According to PBE0, ZnCl<sub>2</sub> (space group Pnnm) has a calculated electronic band gap of 5.42 eV.

According to DFT-PBEsol, HfCuGa<sub>2</sub> (space group Cmcm) (external pressure of 2 GPa) has a calculated electronic band gap of 0.00 eV.

At the DFT-HSE06 level, Mn<sub>3</sub>Fe<sub>2</sub>Co<sub>2</sub> (space group R3m) shows a calculated electronic band gap of 0.00 eV.

At the DFT-HSE06 level, BaYNaTe<sub>3</sub> (space group Cmcm) (constrained to the BaYAgTe<sub>3</sub> lattice) shows a calculated electronic band gap of 1.45 eV.

According to DFT (LDA), MoPt2Cu (space group I4/mmm) has a calculated electronic band gap of 0.00 eV.

According to HSE12s, Ag<sub>4</sub>Pt<sub>4</sub>Bi (space group I4/mmm) has a calculated electronic band gap of 0.00 eV.

According to DFT-PBEsol, Nb<sub>3</sub>Al<sub>2</sub> (space group P4/mbm) (external pressure of 5 GPa) has a calculated electronic band gap of 0.00 eV.

According to DFT-r2SCAN, BaZrP<sub>2</sub> (space group P4/nmm) has a calculated electronic band gap of 0.00 eV.